DFT results

According to r2SCAN+rVV10, the BaScAuS3(010) surface [No. 11] (9.8 Å thick film) (remark: doubtful: it includes the strain energy of another functional's geometry) has a surface energy of 0.66 J/m2.

According to DFT (LDA), the CaNiSi2(11-20) surface [No. 194] (3.8 Å thick film) (remark: doubtful: it includes the strain energy of another functional's geometry) has a surface energy of 1.43 J/m2.